DFT results

[PET-MAD-S 1.6 (machine-learned potential)] Mo4SSe5Te2 in P1, triclinic, neutral S antisite on the Mo site (S_{Mo}) (site 1 of 4), 24-site supercell, all Δμ = 0 relative to the elemental phases (remark: doubtful: it includes the strain energy of another functional's geometry): ΔEf = 5.07 eV
[r2SCAN meta-GGA] GeTe2Y3(100) in Immm, orthorhombic, slab thickness = 4.2 Å: specific surface energy = 0.93 J/m2
[HSEsol] Al4La2Pt3Sn in P-4m2, tetragonal: electronic density of states near the Fermi level (within about 0.4 eV) = 0.479 states/eV per atom
[MACE-MPA-0 (machine-learned potential)] Mo10W(100) in C2/m, monoclinic, slab thickness = 9.5 Å: specific surface energy = 3.00 J/m2